crystal  system  method  remark  total kinetic energy of the slab atoms after 65.4 fs [eV]
rearranged form of bare β-Si3N4(0001)  one impact of a neutral 25 eV H atom, incident along the normal, on a line that passes 1.78 Å from N 0.8 Å below the top and 0.46 Å from Si 1.9 Å below the top, slab at 0 K, depths below the host's highest atom, negative above it  r²SCAN molecular dynamics  one trajectory, not a mean  0.87